DFT results

Calculations on RbNaYF5 [C2/c] with r²SCAN+SOC yield a r2SCAN gap with SOC of 7.09 eV.

With r²SCAN+SOC, we obtain for F2OSn2 [P21/m] a r2SCAN gap with SOC of 1.71 eV.